First-principles data

compound	system	functional	remark	result
otherwise Br-passivated Si(001)-2×1 surface	reaction PH3(g) → PH2* + H* (dissociative adsorption) at the two atoms of one dimer (bare Si and bare Si), 2.36 nm² surface cell	transition-state theory on HSE06-D3(BJ)//r2SCAN+rVV10 with a ωB97M-V cluster correction	r2SCAN+rVV10 missed its lab check on barriers	log10 of the rate in s⁻¹ per unoccupied site for gas-phase reactant at 1 Torr crossing the barrier at 600 °C 4.7; log10 of the rate in s⁻¹ per unoccupied site for gas-phase reactant at 1 Torr crossing the barrier at 800 °C 4.3; log10 of the rate in s⁻¹ per unoccupied site for gas-phase reactant at 1 Torr crossing the barrier at 1000 °C 4.0; log10 k (s⁻¹) for barrier crossing from the adsorbed state, 400 °C 5.9; log10 k (s⁻¹) for barrier crossing from the adsorbed state, 600 °C 7.4; log10 k (s⁻¹) for barrier crossing from the adsorbed state, 800 °C 8.4
low-cristobalite SiO<sub>2</sub>(101) with 4.9 F per nm²	ligand transfer F* + SiCl(CH3)3 → Cl* + SiF(CH3)3, which hands Cl to a top Si atom (originally bonded to 3 O and 1 F), 1.63 nm² surface cell	transition-state theory on rev-vdW-DF2//r2SCAN+rVV10	r2SCAN+rVV10 missed its lab check on barriers	base-10 logarithm of the forward rate per unoccupied site in s⁻¹, from the gas at 1 Torr, 150 °C -18.0; base-10 logarithm of the forward rate per unoccupied site in s⁻¹, from the gas at 1 Torr, 250 °C -14.5; base-10 logarithm of the forward rate per unoccupied site in s⁻¹, from the gas at 1 Torr, 350 °C -12.1; log10 k (k in s⁻¹) at 150 °C, starting from the adsorbed state -10.3; log10 k (k in s⁻¹) at 250 °C, starting from the adsorbed state -6.2; log10 k (k in s⁻¹) at 350 °C, starting from the adsorbed state -3.4
clean Ge(001)-(2×1) under +1.5% biaxial strain	reaction AsH3(g) → AsH2* + H* (dissociative adsorption) at the two atoms of one dimer (bare Ge and bare Ge), 2.64 nm² surface cell	transition-state theory on r2SCAN+rVV10	this method missed its lab check on barriers	log10 of the rate in s⁻¹ per unoccupied site for gas-phase reactant at 1 Torr crossing the barrier at 300 °C 3.3; log10 of the rate in s⁻¹ per unoccupied site for gas-phase reactant at 1 Torr crossing the barrier at 400 °C 3.2; log10 of the rate in s⁻¹ per unoccupied site for gas-phase reactant at 1 Torr crossing the barrier at 500 °C 3.1; log10 k (s⁻¹) for barrier crossing from the adsorbed state, 300 °C 7.2; log10 k (s⁻¹) for barrier crossing from the adsorbed state, 400 °C 8.0; log10 k (s⁻¹) for barrier crossing from the adsorbed state, 500 °C 8.6
2×1 reconstruction of the clean Si(001) surface	reaction SiH4(g) → SiH3* + H* (dissociative adsorption; SiH3 goes to the Ge atom and H to the Si atom) at the two atoms of one dimer (bare Si and bare Ge), 2.36 nm² surface cell	transition-state theory on r2SCAN+rVV10	this method missed its lab check on barriers	log10 of the rate in s⁻¹ per unoccupied site for gas-phase reactant at 1 Torr crossing the barrier at 400 °C 3.3; log10 of the rate in s⁻¹ per unoccupied site for gas-phase reactant at 1 Torr crossing the barrier at 600 °C 3.3; log10 of the rate in s⁻¹ per unoccupied site for gas-phase reactant at 1 Torr crossing the barrier at 800 °C 3.3; log10 of the rate in s⁻¹ per unoccupied site for gas-phase reactant at 1 Torr crossing the barrier at 1000 °C 3.4; log10 k (s⁻¹) for barrier crossing from the adsorbed state, 400 °C 9.8; log10 k (s⁻¹) for barrier crossing from the adsorbed state, 600 °C 10.4
fluorinated α-Al2O3(0001), with 15.3 bridging F per nm²	etch step *AlF3 + HCl(g) → *AlF3-Cl + H (on 1 O) (HCl splitting its H-Cl bond), 1.37 nm² surface cell	transition-state theory on ωB97M-V//r2SCAN+rVV10	not checked against measurements; a lower path may exist; a surface atom is also pulled from its site	base-10 logarithm of the forward rate per unoccupied site in s⁻¹, from the gas at 1 Torr, 25 °C -73.3; base-10 logarithm of the forward rate per unoccupied site in s⁻¹, from the gas at 1 Torr, 250 °C -40.6; base-10 logarithm of the forward rate per unoccupied site in s⁻¹, from the gas at 1 Torr, 600 °C -23.2; log10 k (k in s⁻¹) at 25 °C, starting from the adsorbed state -66.8
bare Cu(110)	etch step NF3(g) → F (on 2 Cu) + NF2 (on 2 Cu) (NF3 breaking its N-F bond), 1.08 nm² cell	transition-state theory on r2SCAN+rVV10	not checked against measurements	base-10 logarithm of the forward rate per unoccupied site in s⁻¹, from the gas at 1 Torr, 600 °C 4.1
clean (001) surface of GaAs in the c(4×4)β structure	reaction Al(CH3)3(g) → Al(CH3)2* + CH3* (dissociative adsorption) at the two atoms of one dimer (bare As and bare As), central dimer of the block, 1.28 nm² surface cell	transition-state theory on HSE06-D3(BJ)//r2SCAN+rVV10	r2SCAN+rVV10 missed its lab check on barriers	log10 of the rate in s⁻¹ per unoccupied site for gas-phase reactant at 1 Torr crossing the barrier at 400 °C -4.9; log10 of the rate in s⁻¹ per unoccupied site for gas-phase reactant at 1 Torr crossing the barrier at 550 °C -3.9; log10 of the rate in s⁻¹ per unoccupied site for gas-phase reactant at 1 Torr crossing the barrier at 700 °C -3.2; log10 k (s⁻¹) for barrier crossing from the adsorbed state, 400 °C 1.5; log10 k (s⁻¹) for barrier crossing from the adsorbed state, 550 °C 3.5; log10 k (s⁻¹) for barrier crossing from the adsorbed state, 700 °C 4.8